SnNi₂Y₂(100) slab [P4/mbm, no. 127], 3.6 Å slab by WC → density of states within about 0.2 eV of the Fermi level 0.838 states/eV per atom
SrAg2Te2 [C2/c], (110) surface, 9.7 Å film by HISS → theoretical smallest direct gap 2.072 eV